Simulation summary

compound	symmetry	case	experiment	method	remark	theoretical bandgap energy [eV]
Cu5SnSb	P4/mmm	-	-	WC	-	0.00
TiS2	P42/mnm	at 6 GPa	TiS2 (C6 (CdI2 type), P-3m1) at ambient pressure: optical gap = 0.7 eV (298 K, near-stoichiometric, slightly Ti-rich)	DFT (LDA)	-	0.00
tetragonal Ta₂RhAu	#123	-	-	BEEF-vdW	-	0.00
CaWO4	I41/a	-	-	TASK	-	5.10
Si2Se3S	C2	-	-	DFT-PBEsol	-	2.31
Sr2Au4ZnGaIn2	C222	-	-	HISS	-	0.00
SnGe3	R3m	+1% biaxial strain in the (0001) plane	-	DFT-PBEsol	-	0.00
orthorhombic Ti₂IrSi₂	#71	-	-	PBEsol+DMFT	-	0.00
tetragonal CuHg₂BS₄	#82	uniaxial strain ∥ [100]: +0.75%	-	HSE12s	-	1.38
monoclinic Sn₄S₅O	#8	-	-	evGW0@r2SCAN	-	2.06
Ge2S3Se	Pm	+2% biaxial strain in the (100) plane	-	DFT-HSE06	-	0.92
tetragonal Sc₂AlN₃	#139	-	-	DFT-HSE06	-	1.31
triclinic CuGeF₆	#2	-0.5% isotropic strain within the (001) plane	-	WC	doubtful: the gap is so narrow that the bands may be crossed or inverted	0.13
monoclinic Ca₂Sn₃O₈	#12	under 15 GPa	-	DFT-PBEsol	-	3.08
Sr4SnTe5	R-3m	-	-	DFT-HSE06	-	1.98
hexagonal CaZn₂Ga₃	#191	-	-	HSE12+SOC	-	0.00
tetragonal Ga₄AsPSb₂	#82	uniaxial strain ∥ [100]: +1%	-	DFT-HSE06	-	1.18
hexagonal zirconium monoxide	-	uniaxial strain ∥ [1-100]: +1.6%, transverse dimensions constant	-	DFT-HSE06	-	0.00
cubic Na₃ScO₃	#221	-	-	DFT-HSE06	-	3.70
MgPb2SnS4	P2/m	+2.4% uniaxial strain along [100], other dimensions held	-	SCAN	-	0.00
tetragonal AgTl₃As₂Se₂	#115	fixed AgIn₃As₂Se₂ cell	-	PBEsol0	doubtful: the run may have ended in a false, metastable or unconverged electronic or spin state	0.70
rhombohedral Sr₂AsI	#166	uniaxial strain ∥ [1-100]: +1.5%	-	DD-PBE0+SOC	-	2.48
monoclinic Pd₂P₄SO₁₁	#3	-	-	DFT-PBEsol	-	1.75
monoclinic Y₂H₂Se₃S	#6	-	-	DD-r2SCANH	-	3.41